Calculated properties

At the LDA level, BiO₂ in P4₂/mnm (at 8 GPa) shows a density of states within about 0.2 eV of the Fermi level of 0.346 states/eV per atom.
According to optB88-vdW, SnPbZrNbO6 in Imm2 (-1.5% uniaxial strain along [100]) has a density of states within about 0.2 eV of the Fermi level of 0.238 states/eV per atom.
At the PBEsol level, fluorite IrO₂ in Fm3̄m shows a density of states within about 0.2 eV of the Fermi level of 0.458 states/eV per atom, a mean Fermi velocity of 4.670 10⁵ m/s and an energy relative to the Pa-3 structure of 313.6 meV/atom.
At the SCAN level, Mg₂Cu₃O₅ in I4̄m2 shows a density of states within about 0.2 eV of the Fermi level of 0.443 states/eV per atom, a spin polarisation near the Fermi level of -83.50 % and a largest spin moment on one atom of 0.647 μB.
At the vdW-DF-cx level, HfZr in P6̄m2 shows a density of states within about 0.2 eV of the Fermi level of 0.893 states/eV per atom and a mean Fermi velocity of 3.337 10⁵ m/s.
At the PBE level, RuTiAl2 in Fm-3m (on the lattice of RuNiAl2) shows a density of states within about 0.2 eV of the Fermi level of 0.921 states/eV per atom, a mean Fermi velocity of 2.664 10⁵ m/s, a spin polarisation near the Fermi level of 60.15 % and a largest spin moment on one atom of 0.319 μB.
At the PBE level, SrAgNiAs₂ in I4̄m2 (-1% biaxial strain in the (001) plane) shows a density of states within about 0.2 eV of the Fermi level of 0.383 states/eV per atom.
According to LAK, Fe₇Co in Im3̄m has a density of states within about 0.2 eV of the Fermi level of 0.710 states/eV per atom, a spin polarisation near the Fermi level of -69.67 % and a largest spin moment on one atom of 2.942 μB.
At the optB88-vdW level, Sr₂TiRuO₆ in P4/mmm shows a density of states within about 0.2 eV of the Fermi level of 0.389 states/eV per atom.
At the WC level, TaTi₂VSi₄ in Pmmm (on the lattice of ZrTi2VSi4) (remark: doubtful: the average over energy may be far from the value at the Fermi level itself, and can even change the other way) shows a density of states within about 0.2 eV of the Fermi level of 0.618 states/eV per atom.
At the PBE level, In₂CO in R3̄m shows a density of states within about 0.2 eV of the Fermi level of 0.202 states/eV per atom and a mean Fermi velocity of 4.961 10⁵ m/s.
According to PBEsol, CoNiGeSi in Pmc2₁ (+0.75% uniaxial strain along [010]) has a density of states within about 0.2 eV of the Fermi level of 0.339 states/eV per atom, an energy relative to the unstrained cell of 0.347 meV/atom and a uniaxial stress, positive in tension of 1.148 GPa.
According to LDA, Sc₂CO in R3̄m (+1.6% biaxial strain in the (0001) plane, other dimensions held) has a density of states within about 0.2 eV of the Fermi level of 0.071 states/eV per atom.
According to PBEsol, TaP in P6̄m2 has a density of states within about 0.2 eV of the Fermi level of 0.148 states/eV per atom.
According to PBEsol, Ta₃Ga in Cmmm has a density of states within about 0.2 eV of the Fermi level of 0.892 states/eV per atom and a mean Fermi velocity of 4.217 10⁵ m/s.
At the PBEsol level, CoPtB in Fmmm shows a density of states within about 0.2 eV of the Fermi level of 0.973 states/eV per atom, a spin polarisation near the Fermi level of -52.40 % and a largest spin moment on one atom of 1.075 μB.
At the PBE level, eta2-AlCu (+3% uniaxial strain along [001]) shows a density of states within about 0.2 eV of the Fermi level of 0.215 states/eV per atom, an energy relative to the unstrained cell of 6.113 meV/atom and a uniaxial stress, positive in tension of 4.540 GPa.
According to PBEsol, Mo3Pd in Pm-3m has a density of states within about 0.2 eV of the Fermi level of 0.827 states/eV per atom, a shear modulus (Hill average) of 109.1 GPa, a Young's modulus (Hill average) of 288.1 GPa, an elastic constant C11 of 344.8 GPa, an elastic constant C12 of 229.2 GPa and an elastic constant C44 of 166.6 GPa.
At the LAK level, Si₄GeC₃ in P4̄3m (remark: doubtful) shows a density of states within about 0.2 eV of the Fermi level of 0.084 states/eV per atom.
At the WC level, Fe₂Ni in P3̄m1 shows a density of states within about 0.2 eV of the Fermi level of 0.917 states/eV per atom, a mean Fermi velocity of 3.149 10⁵ m/s, a spin polarisation near the Fermi level of -57.97 %, a largest spin moment on one atom of 2.522 μB and an energy relative to the I4/mmm structure of 65.30 meV/atom.
At the PBEsol level, Pd₂Ni₂GeSi₃ in Pm (+3% biaxial strain in the (001) plane) shows a density of states within about 0.2 eV of the Fermi level of 0.263 states/eV per atom, an energy relative to the unstrained cell of 15.04 meV/atom and a mean in-plane stress, positive in tension of 6.011 GPa.
According to LDA (VWN), V₄Au₅ in I4/mmm has a density of states within about 0.2 eV of the Fermi level of 0.791 states/eV per atom.
At the vdW-DF level, Ti3Nb3C4 in P-3m1 (at 5 GPa) shows a density of states within about 0.2 eV of the Fermi level of 0.455 states/eV per atom.
According to PBE, TiWGe₂Si₂ in Amm2 has a density of states within about 0.2 eV of the Fermi level of 0.393 states/eV per atom.
According to PBEsol, In₂AsN in P4̄m2 (-1% biaxial strain in the (001) plane) (remark: doubtful) has a density of states within about 0.2 eV of the Fermi level of 0.180 states/eV per atom.
According to PBE, Mn2CO in P-6m2 (remark: doubtful) has a density of states within about 0.2 eV of the Fermi level of 0.242 states/eV per atom and a spin polarisation near the Fermi level of -53.04 %.
At the LDA level, diamond-cubic Ge (remark: doubtful) shows a density of states within about 0.2 eV of the Fermi level of 0.019 states/eV per atom.
According to PBEsol, Li₄AgInSi₂ in R3̄m has a density of states within about 0.2 eV of the Fermi level of 0.318 states/eV per atom.
At the TPSS level, ZrTi3N4 in C2/m shows a density of states within about 0.2 eV of the Fermi level of 0.410 states/eV per atom.
According to PBE, AgAu₂Sn in R3m has a density of states within about 0.2 eV of the Fermi level of 0.243 states/eV per atom.
According to LDA, Al₂AsN in P4/mmm has a density of states within about 0.2 eV of the Fermi level of 0.172 states/eV per atom and a mean Fermi velocity of 3.767 10⁵ m/s.
At the PBEsol level, RuCoNiSi₆ in Imm2 (+4.5% shear strain between [100] and [001]) shows a density of states within about 0.2 eV of the Fermi level of 0.336 states/eV per atom.